First-principles data

According to r²SCAN+DMFT at 600 K with a fixed double counting, Fe7Al12 (P-1) has a relative change in resistivity for a tenfold reduction in the assumed scattering rate of 16 % and an electronic contribution to the thermal conductivity of the paramagnetic phase at 600 K (DMFT) of 7.1 W/m-K.
At the Boltzmann equation in r²SCAN+U level, Ni2Te3O8 (C2/c) shows a relative contribution of phonon coherences to the lattice thermal conductivity at room temperature (BTE, r2SCAN+U) of 10.00 % and an average frequency-normalised phonon broadening at room temperature from r2SCAN+U Boltzmann transport calculations of 2.20 %.
According to DFT (r2SCAN), O3-NaScO₂ (R3̄m) has an electronic part of the relative permittivity (ε_el) of 3.56, a wavenumber of the lowest optical phonon at the Γ point of 172 cm⁻¹, a frequency of the highest optical mode at the Γ point (LO–TO splitting included) of 659 cm⁻¹ and an average frequency of the IR-active modes of 305 cm⁻¹.
According to hybrid DFT (HSE06), orthorhombic Ca₂Ge has a calculated energy gap of 0.71 eV.
Measurements on BiAsO4 (P21/c) find a density of 7.14 g/cm³ (monoclinic, 298 K). At the hybrid DFT (HSE06) level, BiAsO4 (P21/c) shows a calculated direct gap E_g^dir of 4.97 eV, a bandgap calculated with spin–orbit coupling (SOC) of 4.31 eV, a crystal density of 7.04 g/cm^3 and an energy above the convex hull of competing phases of 10 meV/atom.
According to r²SCAN+rVV10, CuCl2 (P-1) has a G of 13 GPa and a Young modulus of 34 GPa.
According to r²SCAN0, Sr₃Ga₄O₉ (P1̄) has a calculated energy gap of 5.79 eV.
According to an optimally tuned hybrid with spin-orbit coupling, Sr₄As₂O (I4/mmm) has a calculated energy gap of 2.12 eV.
At the Boltzmann equation in r²SCAN+U level, NiSb₂O₄ (P4₂/mbc) shows a relative contribution of phonon coherences to the lattice thermal conductivity at room temperature (BTE, r2SCAN+U) of 9.64 % and an average frequency-normalised phonon broadening at room temperature from r2SCAN+U Boltzmann transport calculations of 2.02 %.
According to hybrid DFT (HSE06), SnGe₂O₆ (C2/c) has a net spin moment of 0.00 Bohr magnetons per atom.
At the hybrid DFT (HSE06) level, AgMgGaTe3 (C2221) shows a volume per atom of 31.8 Å^3/atom.
According to r²SCAN+U, FeSeO₄ (Cmcm) has a calculated energy gap of 1.98 eV.
According to hybrid DFT (HSE06), TlIn₂GaTe₄ (I222) has a calculated energy gap of 0.53 eV.
At the Meep, on r²SCAN level, MnAl2Si (P42/mnm) (gap: own, wavelength: 365, period: 100, width: 30, height: 75) shows a wire-grid polarisation extinction ratio for 365 nm light of 21.9 dB and an optical transmission through the wire-grid polarizer (WGP) at 365 nm of 78 %.
According to optB86b-vdW, InSiS₃ (R3̄) has a calculated energy gap of 1.21 eV.
According to derived from AMSET without the carriers' screening of phonons (r²SCAN's bands fitted to HSE06's, with spin-orbit coupling), and from the phonons' Boltzmann equation (r²SCAN), chalcopyrite CuAlTe₂ has a dimensionless figure of merit at 600 K, optimized over hole concentration, with the phonon thermal conductivity scaled from 300 K of 0.262.